Computed values

Q: What does rev-vdW-DF2 give for one Pt atom on free-standing monolayer 1H-TaS2 with one S vacancy in the upper face (where it lands from below)?
A: The Bader charge of Pt is -0.24 e, the Hirshfeld magnetic moment of Pt is 0.00 μ_B, the M_tot is 0 μ_B, the d_min(Pt–S) is 2.30 Å and the d_min(Pt–Ta) is 2.64 Å.

Task: estimate the r²SCAN result for vacancy-mediated migration of Pt in Si2 W1 (space group I4/mmm) (substitutional on the W site, paired with V_W).
Answer: q_Bader(Pt) at the transition state -1.43 e, μ(Pt) at the transition state 0.0 μ_B, saddle-point relaxation volume 12.1 Å³, minimum Pt-Si distance at the transition state 2.48 Å and minimum Pt-W distance at the transition state 2.96 Å